Computed values

* amorphous InGaZnO₄ with a low mass density of 5.24 g cm⁻³, O atom (neighbours Ga at 1.88 Å (which has 4 O), Ga at 1.92 Å (5 O), In at 2.11 Å (4 O); 3.41 Å from the defect) at an O vacancy (charge 0; the missing O was bonded to 2 In and 2 Zn; nearest metals In at 1.8 Å, In at 2.2 Å, Zn at 2.5 Å and Zn at 2.6 Å), broadening of 1 eV, energy axis shifted so the ZnO peak matches experiment: r2SCAN with a full core hole (remark: such values missed their lab check; a learned potential made the glass) peak energy of the O K-edge absorption (5th of 5 peaks) 547.4 eV